DFT results

Ag(001)/TaN-terminated ε-TaN-structured TaN(11−21) stack; r2SCAN+rVV10; reversible work per unit area to separate the interface into two free surfaces 2.02 J/m2; adhesion work (no more than twice the surface energy of the metal) 2.02 J/m2; wetting angle 56 °; film–substrate separation 2.17 Å
HfO₂(110) [Fm-3m]/Dy₂O₃(110) [Ia-3] interface; r2SCAN+rVV10; work per unit area to separate the interface into two free surfaces 3.27 J/m2; shortest distance across the interface 2.08 Å; interface dipole (ID) 1.20 eV